DFT results

According to r2SCAN, ordered MgS₀.₈Se₀.₂ [I4/mmm, #139] has a bulk elastic modulus of 77 GPa.

According to PBEsol, Zn₆SSe₂Te₃ [Pm, #6] has a bulk elastic modulus of 58 GPa.

At the PBEsol level, Ba₂MgBi₂ [Cmc2₁, #36] shows a bulk elastic modulus of 29 GPa.

According to SevenNet-l3i5 (machine-learned potential), Ba2SrIn4O9 [R32] has a bulk elastic modulus of 105 GPa.

According to PET-MAD-S 1.6 (machine-learned potential), ordered In₀.₈Al₀.₂Sb [Imm2, #44] has a bulk elastic modulus of 44 GPa.

At the PET-MAD-S 1.6 (machine-learned potential) level, CaPdAlGe [R3m, #160] shows a bulk elastic modulus of 70 GPa.

According to HSE06, BaYPt₂ [P4/mmm, #123] has a bulk elastic modulus of 68 GPa.

According to PET-OMAD-S+D3(BJ) (machine-learned potential), Li₂MgHfSe₄ [P2/m, #10] has a bulk elastic modulus of 51 GPa.